r2SCAN+U run on cubic cesium nickel fluoride CsNiF₃ (Pm3̄m) finished: density = 5.61 g/cm³
r2SCAN+rVV10 run on triclinic silver iron chloride Ag₂Fe₃Cl₁₃ (P1) finished: density = 2.95 g/cm³, energy above competing phases = 40 meV/atom, cohesive energy = 3.04 eV/atom
r2SCAN meta-GGA run on cubic sodium lutetium osmium hydride NaLuOsH₆ (F4̄3m) finished: density = 7.88 g/cm³, energy above competing phases = -106 meV/atom, cohesive energy = 3.62 eV/atom
r2SCAN meta-GGA run on orthorhombic TiFeAl intermetallic (Ama2) finished: density = 5.05 g/cm³, energy above competing phases = 28 meV/atom, cohesive energy = 4.65 eV/atom, states at Fermi level = 0.65 per eV per atom
DFT (PBE) run on NaSiH3 (R3m) finished: density = 1.21 g/cm³, energy above competing phases = 65 meV/atom, cohesive energy = 2.50 eV/atom
r2SCAN+rVV10 run on CsScI3 (P63/mmc) finished: density = 4.72 g/cm³, states at Fermi level = 0.41 per eV per atom
DFT (PBE) run on tetragonal lanthanum scandium antimonide LaScSb (I4/mmm) finished: density = 5.87 g/cm³, energy above competing phases = -24 meV/atom, cohesive energy = 4.57 eV/atom, states at Fermi level = 1.32 per eV per atom
DFT (PBE) run on orthorhombic cesium lithium titanium telluride Cs₂Li₂TiTe₄ (Ibam) finished: density = 4.16 g/cm³, cohesive energy = 3.18 eV/atom
r2SCAN meta-GGA run on cubic KNaCaPb intermetallic (F4̄3m) finished: density = 4.07 g/cm³, energy above competing phases = 43 meV/atom, cohesive energy = 2.05 eV/atom
r2SCAN+rVV10 run on rhombohedral BaSr₂(PO₄)₂ (R3̄m) finished: density = 4.88 g/cm³, cohesive energy = 5.98 eV/atom
DFT (PBE) run on rhombohedral titanium tin oxide TiSnO₃ (R3̄) finished: density = 3.94 g/cm³, energy above competing phases = -9 meV/atom, cohesive energy = 5.91 eV/atom
DFT (PBE) run on tetragonal Y₃Co₄B₄N₃ (I4/mmm) finished: density = 6.37 g/cm³, energy above competing phases = -5 meV/atom, cohesive energy = 6.21 eV/atom, states at Fermi level = 0.27 per eV per atom